Calculations on Ba2ZrHfO6 (Fm-3m) with MACE-MPA-0+D3(BJ) (machine-learned potential) yield a volume per atom of 14.9 Å³ per atom. Calculations on SiGe7 (#38) with GFN1-xTB (tight binding) yield a volume per atom of 24.0 Å³ per atom.